## Ba-Pt-Pd-Ga compound Ba2Pt3PdGa4 (C222, No. 21)
PBEsol results
a-axis length: 6.297 angstrom
b-axis lattice constant: 6.345 angstrom
cell parameter along the c axis: 10.23 angstrom

## I2Mg2Se (P-3m1, No. 164), sheet, 3 monolayers
HSE06+D3 results
cleavage energy: 0.16 J/m2

## cerium nickel aluminum silicide (CeNiAl3Si) (Cm, No. 8)
PET-OMat-S (machine-learned potential) results
bulk modulus B: 91 GPa

## Hf-Nb-Sn compound HfNb2Sn (P21/m, No. 11), (0 1 0) surface, 7.2 Å slab
r²SCAN+D3(BJ)+SOC results
N(E) within ~0.2 eV of EF: 1.149 states/eV per atom

## Y-Mn-Ga compound Y2MnGa3 (P63/mmc, No. 194), (10-10) surface, 14.3 Å slab
PBEsol results
net magnetic moment μ: 0.47 μB/atom

## Co-Pt-Ni-Al compound Co2PtNiAl2 (P4mm, No. 99), (1 1 0) surface, 5.9 Å slab
PBEsol results
specific surface energy: 2.23 J/m2

## Sc4Ag2ZnGa (R-3m), (11-20) surface, 11.8 Å film
HISS results
remark: doubtful: it includes the strain energy of another functional's geometry
specific surface energy: 1.37 J/m2

## strontium nickel tin silicide (SrNiSnSi) (Pm, No. 6)
optB86b-vdW results
calculated band-gap energy: 0.00 eV

## Co-Pt-Ni compound Co3PtNi3 (P63/m, No. 176)
EAM (force field) results
atomic volume: 11.3 Å³ per atom

## scandium gallium aluminum oxide (ScGa2AlO6) (C2/c, No. 15), (0 0 1) surface, 7.7 Å slab
MACE-MPA-0 (machine-learned potential) results
specific surface energy: 1.27 J/m2

## scandium hafnium nitride (ScHf2N3) (P-3m1, No. 164), (10-10) surface, 8.2 Å slab
r2SCAN results
average nearest-neighbor distance: 2.091 angstrom
separation of the film's two opposite outermost atomic planes: 7.083 angstrom
shortest interatomic distance: 1.951 angstrom

## calcium platinum palladium boride (Ca3Pt6PdB2) (C2/m, No. 12), Au substituting for Pt (AuPt), 1 of 18 replaced
optB88-vdW results
remark: doubtful: it includes the strain energy of another functional's geometry
ΔE_sub: 0.88 eV